Computed values

When antifluorite dimagnesium germanide (Fm-3m, No. 225) is calculated with HSE, the calculated minimum vertical gap between the valence and conduction bands is 1.72 eV, the calculated band gap in the presence of spin-orbit coupling is 0.45 eV, the mass density is 3.10 g/cm3 and the formation energy with respect to competing phases is -74 meV per atom. In experiments on Mg2Ge (Fm-3m), the smallest direct gap is 1.64 eV (antifluorite, E0 transition at k = 0, tentative assignment, electroreflectance), the band gap is 0.57 eV (CaF2 type, indirect, optical) and the density is 3.08 g/cm³ (antifluorite).